Computed values

* CO* on rutile SnO₂(110) fluorinated with 4.7 on-top and 4.7 bridging F per nm², coverage 0.78 per nm², intact: r²SCAN+rVV10 surface distortion energy 0.01 eV, distortion energy of the adsorbate, E_dist,ads 0.00 eV, adsorbate-surface interaction energy E_int at the adsorbed geometry -0.23 eV, adsorption energy contribution from nonlocal vdW correlation -0.10 eV, change in zero-point energy upon adsorption 0.03 eV, largest harmonic wavenumber of the adsorbed species 2214 cm^-1
* 1,3-dimethylimidazol-2-ylidene adsorbed on bare β-Mo2N(001), coverage 0.69 per nm², intact: r²SCAN+rVV10 (remark: the surface is metastable, as it has a lower form) surface distortion energy 0.53 eV, distortion energy of the adsorbate, E_dist,ads 2.39 eV, adsorbate-surface interaction energy E_int at the adsorbed geometry -5.71 eV, adsorption energy contribution from nonlocal vdW correlation -0.75 eV
* SiH(NMe2)3 adsorbed on a free monolayer of h-BN, coverage 0.74 per nm², intact: r²SCAN+rVV10 surface distortion energy 0.00 eV, distortion energy of the adsorbate, E_dist,ads 0.02 eV, adsorbate-surface interaction energy E_int at the adsorbed geometry -0.56 eV, adsorption energy contribution from nonlocal vdW correlation -0.40 eV
* HfI4 adsorbed on bare Si(100), with buckled dimers (p(2×2)), coverage 0.85 per nm², intact: r²SCAN+rVV10 surface distortion energy 0.92 eV, distortion energy of the adsorbate, E_dist,ads 3.39 eV, adsorbate-surface interaction energy E_int at the adsorbed geometry -6.58 eV, adsorption energy contribution from nonlocal vdW correlation -0.58 eV, change in zero-point energy upon adsorption 0.01 eV, largest harmonic wavenumber of the adsorbed species 179 cm^-1